r²SCAN gives Ba5Ga5Pb [P-6m2] a calculated VBM–CBM gap of 0.00 eV.